The (0001) face of rhombohedral Pt<sub>3</sub>Sc<sub>4</sub>Zn in R-3m (Sc-terminated, with Pt beneath) was studied in DFT (r2SCAN), where its work function equals 2.66 eV.
The (01-12) face of rhombohedral Al<sub>8</sub>Hf<sub>3</sub>Nb in R3m (terminated by 6 Al, with HfNb beneath) was studied in DFT (r2SCAN), where its work function equals 4.09 eV.